The initial uptake of bis(ethylcyclopentadienyl)ruthenium after the inhibitor trimethoxy(phenyl)silane (100 Pa; a layer with a one-molecule gap in each cell wherever it stays) on pristine TiN(100) compared to amorphous Si3N4 bearing NH2 (4.3 nm⁻²) and NH (4.3 nm⁻²) (precursor at 10 Pa) was studied in transition-state theory on optB88-vdW//r2SCAN+rVV10 (no better than guessing on published processes) (remark: r2SCAN+rVV10 missed its lab check on sticking probabilities; first steps on ideal surfaces, not a film's selectivity; one patch of a glass that a learned potential made; the limits are for a further step that takes 1 s or no time; the slab has a lower form; this approach missed its lab check on selectivity; uptake on Si3N4 is rough; uptake on TiN(100) is rough), where its lower bound of log10 of the TiN(100)-to-Si3N4 uptake-rate ratio at 150 °C equals 18.6, its lower bound of log10 of the TiN(100)-to-Si3N4 uptake-rate ratio at 250 °C equals 11.6, its lower bound of log10 of the TiN(100)-to-Si3N4 uptake-rate ratio at 350 °C equals 9.8, its upper bound of the log10 uptake-rate ratio of TiN(100) to Si3N4 at 150 °C equals 20.4, its upper bound of the log10 uptake-rate ratio of TiN(100) to Si3N4 at 250 °C equals 13.9 and its upper bound of the log10 uptake-rate ratio of TiN(100) to Si3N4 at 350 °C equals 11.8.